Simulation summary

formula; space group; functional; volume [Å³ per atom]
Mg5SeTe4; I-4m2; PBEsol+D3(BJ); 31